Calculated properties

triclinic Ca4Hf3NiO12 [P-1, triclinic]; r²SCAN; shear modulus μ 98 GPa; elastic modulus 246 GPa
tetragonal CoGa2La3 [P4/mmm, tetragonal]; r²SCAN; shear modulus μ 28 GPa; elastic modulus 73 GPa
cubic BaLaPt4 [F-43m, cubic]; r²SCAN; shear modulus μ 45 GPa; elastic modulus 122 GPa
orthorhombic HgLi2S2 [Pna21, orthorhombic]; r2SCAN+rVV10; shear modulus μ 10 GPa; elastic modulus 25 GPa
rhombohedral AgCF3O3S [R-3, rhombohedral]; r2SCAN+rVV10; shear modulus μ 6 GPa; elastic modulus 16 GPa
CeGdN2 [R-3m]; r²SCAN; shear modulus μ 94 GPa; elastic modulus 231 GPa
CsNaLiSb [P-3m1]; r2SCAN+rVV10; shear modulus μ 11 GPa; elastic modulus 26 GPa
tetragonal Ba3Mo3O20Re2Tl2 [I41/a, tetragonal]; r²SCAN; shear modulus μ 17 GPa; elastic modulus 46 GPa
Mg4Ti6O4N5 [Cmmm]; r²SCAN; shear modulus μ 149 GPa; elastic modulus 363 GPa
Pd15ZnBi4 [P4/mmm]; r²SCAN; shear modulus μ 39 GPa; elastic modulus 108 GPa
monoclinic Ca2O6OsSc [P21/c, monoclinic]; r²SCAN; shear modulus μ 90 GPa; elastic modulus 230 GPa
ThHfC2 [R-3m]; PBEsol; shear modulus μ 111 GPa; elastic modulus 277 GPa
orthorhombic AgInS2; r2SCAN+rVV10; shear modulus μ 14 GPa; elastic modulus 38 GPa
Na2MgAlGe2 [P-4m2]; r²SCAN; shear modulus μ 24 GPa; elastic modulus 59 GPa
trigonal AuNiSn2 [P-3m1, trigonal]; r²SCAN; shear modulus μ 40 GPa; elastic modulus 108 GPa
PdIn [Pm-3m]; r²SCAN; shear modulus μ 35.1 GPa; elastic modulus 96.8 GPa